Simulation summary

PBEsol gives the (100) surface of Cs2MoOF5 in I4mm (12.9 Å film) an ionization potential (IP) of 4.23 eV.